Computed values

ScCoB2 (Amm2) / HSE06 (remark: doubtful: it relaxed to a cell whose proportions differ from the given one's by over 8%) / density of states within about 0.4 eV of the Fermi energy: 0.257 states/eV per atom / Voigt–Reuss–Hill shear modulus: 74.10 GPa / aggregate Young's modulus Y (VRH): 192.3 GPa / largest normal-mode wavenumber at the simulation cell's Brillouin-zone center: 984.6 cm^-1 / Poisson's ratio (Voigt–Reuss–Hill average): 0.298 / aggregate compressional wave velocity VP: 7.579 km s⁻¹
PdPtTe2 (P-6m2, #187), (2+2) SL / PBEsol / density of states within about 0.4 eV of the Fermi energy: 0.528 states/eV per atom
WCrNi (Imma, #74) / PBEsol / density of states within about 0.4 eV of the Fermi energy: 1.103 states/eV per atom
ZrRu2Ge2 (I4/mmm, #139) / r2SCAN / density of states within about 0.4 eV of the Fermi energy: 0.419 states/eV per atom
Ta4FeCo (I422, #97) / MS0 / density of states within about 0.4 eV of the Fermi energy: 0.957 states/eV per atom
MoSi2-type Au2Al (I4/mmm) / r2SCAN / density of states within about 0.4 eV of the Fermi energy: 0.225 states/eV per atom / Voigt–Reuss–Hill shear modulus: 29.91 GPa / aggregate Young's modulus Y (VRH): 84.09 GPa / elastic stiffness c11: 160.7 GPa / elastic stiffness c12: 134.7 GPa / elastic stiffness c13: 137.9 GPa
ZrPtSi2 (Cmcm, #63) / r2SCAN / density of states within about 0.4 eV of the Fermi energy: 0.226 states/eV per atom
Mg2TaPd3 (P4/mmm, #123) / TM / density of states within about 0.4 eV of the Fermi energy: 0.459 states/eV per atom
YPdAsP (P4/nmm, #129) / PBEsol+U / density of states within about 0.4 eV of the Fermi energy: 0.668 states/eV per atom
MoFeIr2 (P4/mmm) / optPBE-vdW / density of states within about 0.4 eV of the Fermi energy: 0.904 states/eV per atom
Y5P (R-3m, #166) / r2SCAN / density of states within about 0.4 eV of the Fermi energy: 1.226 states/eV per atom
HfRuGe (P-6m2, #187) / HSE06 / density of states within about 0.4 eV of the Fermi energy: 0.453 states/eV per atom
Ag6InSn (Cmmm, #65), (1+1) SL / mBEEF / density of states within about 0.4 eV of the Fermi energy: 0.261 states/eV per atom
TaCo (Pm-3m, #221) / MS-PBEl (remark: not the ground state) / density of states within about 0.4 eV of the Fermi energy: 0.484 states/eV per atom / spin polarisation near the Fermi level: 41.70 % / maximum atom-resolved spin moment: 1.600 μ_B
TaNb2SiGe (Pmc2_1, #26), (4+4) SL / r2SCAN / density of states within about 0.4 eV of the Fermi energy: 0.505 states/eV per atom
In2AsP (P4/mmm, #123), (1+1) SL / LDA+SOC / density of states within about 0.4 eV of the Fermi energy: 0.522 states/eV per atom
CdZn2Bi2 (P-3m1, #164) / r2SCAN / density of states within about 0.4 eV of the Fermi energy: 0.303 states/eV per atom
Ca3MgN (Pm-3m, #221) / TASK / density of states within about 0.4 eV of the Fermi energy: 0.527 states/eV per atom
MoWPt4 (Pmmn, #59), (2+2) SL / PBEsol / density of states within about 0.4 eV of the Fermi energy: 0.548 states/eV per atom
tin telluride (P6_3/mmc, #194) / LDA / density of states within about 0.4 eV of the Fermi energy: 0.247 states/eV per atom
ditantalum silicide (I4/mcm, #140) / optB88-vdW / density of states within about 0.4 eV of the Fermi energy: 0.596 states/eV per atom
LaAuIn3 (I4mm, #107) / r2SCAN+rVV10 / density of states within about 0.4 eV of the Fermi energy: 0.302 states/eV per atom
Hf3Sn (Pm-3n) / r2SCAN-L / density of states within about 0.4 eV of the Fermi energy: 1.110 states/eV per atom
TaTiRu2 (Pmma, #51), (1+1) SL / PBEsol / density of states within about 0.4 eV of the Fermi energy: 0.712 states/eV per atom
ZnPd3Cu2 (P-3m1) / MS-B86bl / density of states within about 0.4 eV of the Fermi energy: 0.282 states/eV per atom
CoPdSi2 (Pmn21), 2 + 2 superlattice / r2SCAN / density of states within about 0.4 eV of the Fermi energy: 0.295 states/eV per atom
MgAgHf2Zr2Pd2 (P4mm), 1 + 1 superlattice / MS-PBEl / density of states within about 0.4 eV of the Fermi energy: 0.529 states/eV per atom
Ta2NiRh (P2/m, #10), (2+2) SL / PBEsol / density of states within about 0.4 eV of the Fermi energy: 0.940 states/eV per atom
LaAuCuGa2 (P4/nmm, #129) / MS-B86bl / density of states within about 0.4 eV of the Fermi energy: 0.519 states/eV per atom
molybdenum (Im-3m, #229) / LDA / density of states within about 0.4 eV of the Fermi energy: 0.670 states/eV per atom / Voigt–Reuss–Hill shear modulus: 131.1 GPa / aggregate Young's modulus Y (VRH): 341.7 GPa / elastic stiffness c11: 512.0 GPa / elastic stiffness c12: 179.0 GPa / elastic stiffness c44: 111.6 GPa [experiment: shear modulus 123 GPa (treated as isotropic solid), Young's modulus 329 GPa (fibre), C11 441 GPa (cubic, single crystal, 298 K, adiabatic), C12 176 GPa (bcc, single crystal, 298 K), C44 109.2 GPa (bcc, 298 K)]
FeNi5 (Cmmm, #65) / r2SCAN-L / density of states within about 0.4 eV of the Fermi energy: 0.903 states/eV per atom / spin polarisation near the Fermi level: -65.01 % / maximum atom-resolved spin moment: 2.907 μ_B
Mn2Co4AlGe (P4/nmm, #129), (2+2) SL / MGGAC / density of states within about 0.4 eV of the Fermi energy: 0.522 states/eV per atom / spin polarisation near the Fermi level: 34.68 % / maximum atom-resolved spin moment: 3.226 μ_B